Calculated properties

## capacitor stack at 0 V (film: wurtzite Al0.75Y0.25N (0001), both electrodes: Zr-terminated ZrB2 (0001)), 8 cation planes thick, ordered alloy with zigzag chains of the rarer cation, AlB2-type ZrB2 strained to fit the film, abrupt single-domain model, planes numbered from the interface P points away from
r²SCAN+rVV10 results
remark: not checked against measurements; the electrode is strained by up to 5.6%
average cation Bader charge in cation layer 1: 2.22 e
average cation Bader charge in cation layer 2: 2.27 e
average cation Bader charge in cation layer 3: 2.28 e
average cation Bader charge in cation layer 4: 2.28 e
average cation Bader charge in cation layer 5: 2.28 e
average cation Bader charge in cation layer 6: 2.28 e

## hydroxyl-covered anatase TiO2(001) with a terminal OH density of 4.7 × 10¹⁴ cm⁻², N atom (in H3N2; bonded to H and N, and to Ti of the surface; accepting an H bond from O) of the adsorbed product of the step OH* + N2H4 → NHNH2* + H2O, coverage = 0.78/nm2
r²SCAN ΔSCF on r²SCAN+rVV10 geometries results
remark: not checked against measurements; the real surface's full reconstruction is left out; the product may have lower forms
N 1s core-level shift with respect to N bound to 2 H and another N in gaseous N2H4: -1.20 eV
initial-state N 1s binding energy shift with respect to N bound to 2 H and another N in gaseous N2H4: 1.64 eV
N 1s final-state shift vs. N with 2 H and one N as nearest neighbors in N2H4 vapor: -2.84 eV

## diamond-cubic Ge (Fd-3m), C on Ge's site next to interstitial H, at the measured lattice, charge 0, C3v symmetry, local vibrational mode: the highest of 4, mainly a stretch of C-H
r2SCAN meta-GGA results
ν_harm: 2684 cm^-1
harmonic wavenumber for a supercell of 64 lattice sites with single-k-point sampling: 2689 cm^-1
harmonic wavenumber with deuterium substituted for the hydrogen atom of the defect: 1971 cm^-1
harmonic frequency with ¹³C substituted for ¹²C at the defect C atom: 2676 cm^-1

## breakdown of N2 already adsorbed on mixed silicon/titanium-terminated Ti5Si3(0001) into 2 adsorbed nitrogen atoms
optB88-vdW//rev-vdW-DF2 results
remark: the same calculation in rev-vdW-DF2 missed its lab check; the program warned about an electronic state
activation energy (E_a) relative to the adsorbed reactant state: 0.65 eV
TS energy vs. gas-phase reactant: -1.73 eV

## monoclinic ZrO2 (P21/c, no. 14), Ti–O defect pair (Ti_Zr–O_i), charge -2, atom: Ti with 7 O at 1.86 to 2.62 Å, part of the defect
r²SCAN ΔSCF results
remark: such values missed their lab check, which had only other elements
Ti 2p XPS chemical shift vs. Ti on the Zr site (q = 0): -0.56 eV
Ti 2p initial-state CLS vs. Ti_Zr (q = 0): -0.59 eV
Ti 2p XPS shift due to final-state effects (referenced to titanium substituting for zirconium in the 0 charge state): 0.03 eV

## the reaction CH3CH2I* → CH2CH2I* + H* on Ru(0001) precovered with 1.3 cod per nm², 1.59 nm² cell, cod: 1,5-cyclooctadiene
r²SCAN+rVV10//rev-vdW-DF2 results
remark: the same calculation in rev-vdW-DF2 missed its lab check on clean surfaces' barriers; the saddle is mainly another motion than the bond's breaking; a reactant or product has no intact minimum; the clean surface's cell may differ in width; the clean surface's value is doubtful; further bonds break past the saddle
ΔE_a,app (covered − clean), with gas-phase reference states: 0.23 eV

## amorphous HfO2 surface model (OH coverage = 6.7 nm⁻²), band of the bend of OH bonded to two Hf (mixed with the symmetric Hf-O stretch of OH bonded to two Hf; the 6th highest in wavenumber of 6 such; 2 modes per cell), A_cell = 1.2 nm²
DFT (PBEsol) results
remark: not checked against measurements; one small patch, and a learned potential made the glass; less sure, as it couples to atoms that were held; rough, from few k-points
I_IR per cell (in-plane, x + y): 68 km/mol

## non-crystalline In-Zn oxide of metal composition In:Zn = 1:5, O atom (bonded to 1 In and 3 Zn; 2.88 Å from the defect) at interstitial H (charge -1; as a hydroxyl; nearest metals Zn at 2.3 Å, Zn at 2.5 Å, Zn at 2.5 Å, Zn at 2.5 Å and In at 2.8 Å)
LAK on r²SCAN geometries results
remark: such values missed their lab check; a learned potential made the glass; it may ionize in a larger cell; metals trap two of the electrons, and in HSE06 such forms are almost never as stable as charge +1; includes a lasting rearrangement of the glass; the sign means little, as η is near 1
NQCC C_Q for ¹⁷O: 2.38 MHz

## N on O's site with added F near the interface of amorphous SiO2 on amorphous InGaZnO4, 3.0 Å into the amorphous InGaZnO4 from interface 1
r2SCAN meta-GGA results
remark: one site in one model; includes a wider rearrangement of the stack; its depth differs with its charge; not checked against measurements
dissociation energy for release of a free F atom, defect charge q = +1 in both initial and final states: 3.59 eV

## zinc-blende InP, substitutional Au impurity at the In site (Au_In), ground-state structure at each charge state q
HSE06 hybrid DFT results
relaxation volume at charge -1, Fermi level at the top of the valence band: -8.1 Å3
trace of the relaxation volume tensor for q = -1, E_F at the CBM: -22.2 Å3
minimum dE_f/dε over defect orientations for biaxial tensile strain in the (001) plane, q = -1, E_F at the VBM: -36 meV/%
maximum dE_f/dε over defect orientations for biaxial tensile strain in the (001) plane, q = -1, E_F at the VBM: 67 meV/%
minimum ∂E_form/∂ε over orientations, uniaxial tension along [110] with lateral relaxation, charge state -1, Fermi level at E_v: -18 meV/%
upper limit over orientations of the formation energy vs. tensile strain slope, uniaxial stress along [110], charge -1, Fermi energy at the valence band edge: 33 meV/%

## bare Rh(111), band of the C-H stretch of CH bonded to two C and Rh (the higher in wavenumber of 2 such; 4 modes per cell) at the reacting site before the step C5H5* + H* → CpH (earlier: CpH dissociates at a bond to H), 1.0 nm² cell
DFT (PBEsol) results
remark: not checked against measurements
per-cell infrared absorption intensity for light polarized normal to the surface: 0.2 km/mol

## RuH2(PF3)2* dissociation into RuH2(PF3)* and PF3* on the Al/Ru-terminated RuAl(110) surface
harmonic transition-state theory on optB88-vdW//rev-vdW-DF2 results
remark: the same calculation in rev-vdW-DF2 missed its lab check on barriers; a ligand is bound by another atom than usual
log10(k_rev/s⁻¹) at 300 °C, per site at unit coverages: 8.7

## tetragonal Ta4N3 (I4/mmm, no. 139), interstitial Cu (Cu_i), rock-salt (B1) derivative with ordered vacancies
r2SCAN meta-GGA results
remark: not checked against measurements; the ideal crystal is unstable in this method
E_sol(Cu) vs. bulk Cu: 3.44 eV

## cubic AlAs (F-43m, no. 216), primary Al recoil, E_PKA = 24.8 eV, single run, coordination 4 As, 144-atom box, 0 K, recoil angle ≈3° to [111] and 3° to a PKA-to-neighbor bond vector, impact parameter b = 0.1 Å for As 2.5 Å ahead
r2SCAN meta-GGA results
remark: not checked against measurements
stored energy of the relaxed damage: 11.23 eV

## orthorhombic IrSi (Pnma, no. 62), Zn impurity, element-rich limits at μ_i = μ_i(pure element) or where a vacancy formation energy reaches zero, other compounds neglected
r2SCAN meta-GGA results
remark: not checked against measurements
activation energy for interstitial diffusion at equilibrium under Ir-rich conditions, referenced to the most stable site: 2.32 eV
activation energy for interstitial diffusion at equilibrium under Si-rich conditions, referenced to the most stable site: 2.98 eV

## Co(acac)2 adsorbed on Co/Si-terminated CoSi(100) precovered with 5.1 CH3 per nm², 1.56 nm² cell, acac: acetylacetonate
RPBE//rev-vdW-DF2 results
remark: the same calculation in rev-vdW-DF2 missed its lab check on clean surfaces
ΔE_ads (negative for stable adsorption): 0.32 eV

## Hf/h-BN free-standing monolayer with a pentagon-heptagon grain boundary, tilt angle 21.8°, homoelemental N-N bonds (one Hf atom)
HSE06+rVV10 on r²SCAN+rVV10 geometries results
remark: the same calculation in r2SCAN+rVV10 missed its lab check
binding energy at the most stable site, relative to the free atom (positive = bound): 4.27 eV
relative energy of the deepest site (zero: adatom on pristine sheet): -3.50 eV

## aqueous conversion of [As(C4H2O6)(OH)3]²⁻ (octahedral, singlet, ligand bound by 2 alcohol O and 1 carboxyl O) to [AsO(C4H3O6)(OH)2]²⁻ (trigonal bipyramidal, singlet, ligand bound by 1 alcohol O and 1 carboxyl O, protonated at alcohol O), balanced by liquid water; ligand, in any protonation state: L-tartrate
ωB97M-V/SMD//B3LYP-D4 with no outer waters results
remark: not checked against measurements
standard Gibbs energy change (ΔG°, 25 °C): 11.2 kJ/mol

## gaseous B(NH2)(NHtBu)2⁺, doublet, cation of: aminobis(tert-butylamino)borane
ωB97X-D3(BJ) results
zero-point vibrational energy (ZPVE): 8.453 eV

## 4H-SiC, Cl–Sc defect pair (Cl_C–Sc_Si), 4H polytype, 0 charge state, at the C site with 4 Si neighbors at 1.89 Å and the Si site with 4 C neighbors at 1.88–1.89 Å
r2SCAN meta-GGA results
average net Bader charge of 2 carbon atoms at a distance of 2.4 Å from the defect centre: -2.62 e
Bader effective charge of an individual C atom at a distance of 2.5 Å from the defect center: -2.63 e
average net Bader charge of 2 silicon atoms at a distance of 2.9 Å from the defect centre: 2.70 e
Bader effective charge of an individual Si atom at a distance of 3.3 Å from the defect center: 1.94 e
net Bader charge of one carbon atom located 3.4 Å from the center of the defect, for the lower-valued of 2 kinds of site there: -2.81 e
average Bader charge of 3 C atoms 3.4 Å from the defect center (higher-valued of 2 types at that distance): -2.75 e

## polar orthorhombic (Pca21) Hf0.5Zr0.5O2 with Na on 6.25% of the cation sites and compensating vacancies on 4.69% of the O sites, zero external stress, one Hf15Zr15Na2O61 SQS supercell, one domain, index 1 for the long axis and 3 for the polar axis, pointing along P relative to fluorite
r²SCAN+rVV10 results
clamped-ion piezoelectric stress constant e33: 0.47 C m⁻²
internal-relaxation part of the piezoelectric stress coefficient e33: -1.03 C m⁻²
elastic constant C33 without internal-strain relaxation: 431 GPa

## non-crystalline In-Ga oxide of metal composition In:Ga = 2:1, In atom (neighbours O at 2.13, 2.13, 2.16, 2.16, 2.29 and 2.43 Å; nearest metal Ga at 3.02 Å; 3.85 Å from the defect) at an O vacancy (charge +1; the missing O was bonded to 2 In and 1 Ga; nearest metals In at 2.0 Å, Ga at 2.0 Å, In at 2.0 Å, In at 3.5 Å and In at 3.9 Å)
r2SCAN meta-GGA results
remark: a learned potential made the glass; the structure isn't a minimum in HSE06; it may ionize in a larger cell; this form is never the stable one in HSE06
integrated s spin density within the atom's PAW sphere: 0.004 electrons
p-electron spin moment of the atom within its PAW sphere: 0.000 electrons
d-orbital spin population in the atom's PAW sphere: 0.001 electrons

## clean (10-10) facet of GaN, ordered monolayer of the phosphonic acid C12H11O3P (R-PO(OH)2 → RPO3H* + H*, R = biphenyl-4-yl, H* on a surface anion), areal density 4.06 nm⁻², 2-molecule supercell
r²SCAN+rVV10 on rev-vdW-DF2 geometries results
remark: not checked against measurements; protons moved, so the layer isn't quite the equation's product
energy change per molecule on reaction of the gas with the uncoated surface (negative if energy is released): -5.32 eV

## α-cristobalite SiO2(101) with 4.9 single silanols per nm², band of the antisymmetric N-C stretch of CH3 bonded to N (mixed with the rock of CH3 bonded to N; the 3rd highest in wavenumber of 3 such; one mode per cell) at the reacting site after the step Hf-O-H* + SiH(NMe2)3 → Hf-O-SiH(NMe2)2* + HNMe2 (earlier: HfCl4 binds at O-H and loses Cl as HCl, then H2O replaces the grafted group's Cl with OH, releasing HCl (three times)), 1.6 nm² cell
rev-vdW-DF2 results
remark: not checked against measurements; the product may have lower forms
per-cell infrared absorption intensity for light polarized normal to the surface: 24 km/mol

## aqueous [Ti(C2H8O7P2)(OH)2(H2O)2]²⁺ ion, octahedral, singlet, ligand bound by 2 phosphoryl O, protonated at alcohol O and phosphoryl O ×4; ligand, in any protonation state: 1-hydroxyethane-1,1-diphosphonate
B3LYP-D4/C-PCM with 12 explicit outer waters results
remark: a species often fell apart among outer waters
d_av(Ti–O_phosphoryl): 2.060 Å
mean titanium–oxygen distance for coordinated OH⁻: 1.809 Å
average Ti–O_w bond distance: 2.070 Å
hydrogen-bond number N_HB (donor: solute, acceptor: outer waters): 9
number of hydrogen bonds accepted from outer-sphere water molecules: 3

## CuAu-I ordered InGaAs2 (P-4m2), Te on As's site next to a vacancy of As, In and Ga in alternate (001) planes (the real alloy is mostly random), charge 0, atom: As with 2 Ga at 2.43 to 2.47 Å and 2 In at 2.62 Å, 4.0 Å from the defect
r²SCAN ΔSCF results
remark: such values missed their lab check; one k-point can split like atoms by about 0.3 eV
As 3d XPS chemical shift relative to the defect-free host: -0.29 eV
As 3d BE shift due to initial-state effects, relative to the perfect lattice: -0.27 eV
final-state contribution to the As 3d core-level shift relative to the perfect crystal: -0.02 eV

## gas-phase ligand exchange Ti(N(CH3)2)3Cp + SiH2Cl2 → Ti(N(CH3)2)2CpCl + SiH2ClN(CH3)2
ωB97M-V//ωB97X-D3(BJ) results
remark: not checked against measurements
ΔH_rxn at 298 K: -85.9 kJ/mol
reaction Gibbs free energy (T = 100 °C, p = 1 bar): -87.4 kJ/mol
reaction Gibbs free energy (T = 200 °C, p = 1 bar): -87.7 kJ/mol
reaction Gibbs free energy (T = 300 °C, p = 1 bar): -88.1 kJ/mol
reaction Gibbs free energy (T = 400 °C, p = 1 bar): -88.5 kJ/mol

## near-interfacial O_i defect in the SiO2-on-Si(001) structure (model #3), 0.1 Å into the Si from interface 1, bonded to 2 Si at charge 0, bonded to 2 Si at charge -2
HSE06 hybrid DFT results
remark: one site in one model; a metastable level; its rebonding leaves an atom further out short of a bond; this method missed its lab check
E_t − E_v (-1/-2), Si: 1.08 eV
distance of the (-1/-2) trap level below E_C of Si: 0.05 eV
ε(-1/-2) − E_VBM, a-SiO2: 4.50 eV
(-1/-2) charge transition level below the CBM of amorphous SiO2: 2.97 eV

## Ti2AlN (P63/mmc), interstitial In
optB86b-vdW on r²SCAN geometries results
remark: not checked against measurements; it pushes an atom of Al off its site
E_sol(In) vs. bulk In: 2.55 eV

## AlH3(N(CH3)3) adsorbed on Al/Rh-terminated RhAl(110) precovered with 15.8 Rh per nm², lateral cell area: 1.01 nm²
r²SCAN+rVV10//rev-vdW-DF2 results
remark: the same calculation in rev-vdW-DF2 missed its lab check on clean surfaces; an adsorbed state may be short-lived; it may split as it lands
ΔE_ads (negative for stable adsorption): -4.27 eV

## 2×1-reconstructed (100) face of silicon with one hydrogen atom chemisorbed on every dimer atom, band of the antisymmetric C-H stretch of CH3 bonded to C (the lower in wavenumber of 2 such; 4 modes per cell) at the reacting site after the step Si-H* + Ir(acac)3 → Si-Ir(acac)2* + Hacac, A_cell = 1.2 nm²
rev-vdW-DF2 results
remark: not checked against measurements; the product may have lower forms
per-cell infrared absorption intensity for light polarized normal to the surface: 8.6 km/mol

## monoclinic InGaZnO4 (P2/m, no. 10), W–Zn defect pair (W_In–Zn_Ga), Ga and Zn ordered in rows, charge +1, spin 1/2, on the In site with 6 O at a mean 2.19 Å, about C1 symmetry, nucleus: Ga with 5 O at 1.84 to 2.12 Å, 3.63 Å from the atom with the most spin
PBEsol on HSE06 geometries results
remark: the isotropic part lacks core polarization
isotropic hf interaction constant a of ⁶⁹Ga: 33.8 MHz
anisotropic part (A∥ − a_iso)/2 of the ⁶⁹Ga hyperfine interaction: 1.62 MHz